Computed values

## KPdAu$_3$C$_6$N$_6$ (P312, no. 149)
r2SCAN results
remark: doubtful: a missing or small moment may come from starting with too little spin, or none
near-Fermi-level density of states (DOS, window half-width ≈ 0.4 eV): 0.329 states/eV per atom

## orthorhombic lanthanum cuprate, biaxially strained by +3% in the (001) plane
r2SCAN results
near-Fermi-level density of states (DOS, window half-width ≈ 0.4 eV): 0.138 states/eV per atom
ΔE vs. the undeformed cell: 15.49 meV/atom
average in-plane stress (tensile positive): 6.038 GPa

## Sn$_4$Si$_7$C (Pm, no. 6)
SG4 results
near-Fermi-level density of states (DOS, window half-width ≈ 0.4 eV): 0.158 states/eV per atom

## chromium(II) selenide (I$\bar{4}$m2, no. 119)
r2SCAN results
near-Fermi-level density of states (DOS, window half-width ≈ 0.4 eV): 0.303 states/eV per atom
largest on-site spin moment: 3.633 μB
orbital part of the moment on the most strongly magnetic element: -0.008 μB
measured: CrSe (phase not stated): ordered moment = 2.9 μB (for Cr, in the basal plane, only the component perpendicular to c; non-collinear umbrella structure, total moment is larger, neutron diffraction)

## MnPd$_3$Ni$_{12}$ (P4/mmm, no. 123)
HISS results
remark: doubtful: the run may have ended in a false, metastable or unconverged electronic or spin state
near-Fermi-level density of states (DOS, window half-width ≈ 0.4 eV): 0.246 states/eV per atom
spin polarization around the Fermi energy: -13.97 %
largest on-site spin moment: 4.088 μB

## NiRh2S4 (Fd-3m)
WC results
near-Fermi-level density of states (DOS, window half-width ≈ 0.4 eV): 0.583 states/eV per atom

## Ta$_3$W$_{13}$ (Amm2, no. 38), +2% [010] uniaxial strain
OFR2 results
near-Fermi-level density of states (DOS, window half-width ≈ 0.4 eV): 0.400 states/eV per atom

## Cu$_3$AsSeS$_3$ (Aem2, no. 39)
PBEsol results
near-Fermi-level density of states (DOS, window half-width ≈ 0.4 eV): 0.319 states/eV per atom
energy per atom referenced to the Cm atomic arrangement: 0.633 meV/atom

## Ti$_8$Ir$_3$Ag (P4/mmm, no. 123)
PBEsol results
near-Fermi-level density of states (DOS, window half-width ≈ 0.4 eV): 0.566 states/eV per atom

## μ-Nb$_7$Ni$_6$, -2% [1$\bar{1}$00] uniaxial strain
PBEsol results
near-Fermi-level density of states (DOS, window half-width ≈ 0.4 eV): 0.995 states/eV per atom
ΔE vs. the undeformed cell: 5.003 meV/atom
uniaxial stress (+ tensile, − compressive): -5.488 GPa

## HfMo$_3$Se$_2$Te$_6$ (P3m1, no. 156)
LAK results
near-Fermi-level density of states (DOS, window half-width ≈ 0.4 eV): 0.209 states/eV per atom

## GeAs2Te4 (R-3m), R-3m order with 20% unlike pairs
r²SCAN+rVV10 results
near-Fermi-level density of states (DOS, window half-width ≈ 0.4 eV): 0.174 states/eV per atom
ΔE relative to the R$\bar{3}$m ordered structure (40% unlike pairs): -7.763 meV/atom

## NbMoSi2C4 (P3m1), P3m1 order with 10% unlike pairs
HSE06 results
remark: doubtful: the average over energy may be far from the value at the Fermi level itself, and can even change the other way
near-Fermi-level density of states (DOS, window half-width ≈ 0.4 eV): 0.294 states/eV per atom

## Co6Pd2Sn3Sb (Pmm2)
LDA results
near-Fermi-level density of states (DOS, window half-width ≈ 0.4 eV): 1.334 states/eV per atom
spin polarization around the Fermi energy: -43.52 %
largest on-site spin moment: 0.798 μB

## Hf$_2$Sn$_3$Te$_{10}$ (P$\bar{3}$m1, no. 164), biaxially strained by +2% in the (0001) plane
HSE06+D3(BJ) results
near-Fermi-level density of states (DOS, window half-width ≈ 0.4 eV): 0.179 states/eV per atom

## Ta$_2$OsIr$_2$NiZn$_2$ (C222, no. 21), pressure: 15 GPa
MVS results
near-Fermi-level density of states (DOS, window half-width ≈ 0.4 eV): 0.380 states/eV per atom

## La2Y2PtCu3 (Pmm2), Pmm2 order with 75% unlike pairs
r²SCAN+SOC results
near-Fermi-level density of states (DOS, window half-width ≈ 0.4 eV): 0.788 states/eV per atom

## W$_3$Zn$_3$O$_8$ (R$\bar{3}$m, no. 166)
TM results
near-Fermi-level density of states (DOS, window half-width ≈ 0.4 eV): 0.286 states/eV per atom

## W2FePt9 (P4/mmm)
r²SCAN+rVV10 results
near-Fermi-level density of states (DOS, window half-width ≈ 0.4 eV): 0.806 states/eV per atom
spin polarization around the Fermi energy: -50.23 %
largest on-site spin moment: 3.492 μB

## Fe$_5$Co$_2$Ni$_5$ (C2/m, no. 12), under +3.38% shear between [010] and [001]
HSE06 results
near-Fermi-level density of states (DOS, window half-width ≈ 0.4 eV): 0.302 states/eV per atom
spin polarization around the Fermi energy: -32.89 %
largest on-site spin moment: 3.323 μB

## Al$_4$Cu$_2$WNb (C222), ordered, space group C222
r²SCAN+SOC results
near-Fermi-level density of states (DOS, window half-width ≈ 0.4 eV): 0.554 states/eV per atom

## Nb$_{11}$W (Immm, no. 71), +1.5% [010] uniaxial strain
SOGGA results
near-Fermi-level density of states (DOS, window half-width ≈ 0.4 eV): 1.330 states/eV per atom

## TaS2 (P-6m2)
PBEsol results
near-Fermi-level density of states (DOS, window half-width ≈ 0.4 eV): 0.645 states/eV per atom

## ordered Ta$_{0.75}$Nb$_{0.25}$Co$_2$Ga (Pm$\bar{3}$m, no. 221), without spin polarization
PBEsol results
near-Fermi-level density of states (DOS, window half-width ≈ 0.4 eV): 1.043 states/eV per atom
relative energy (reference: run with ferromagnetic initial moments): 55.76 meV per Co atom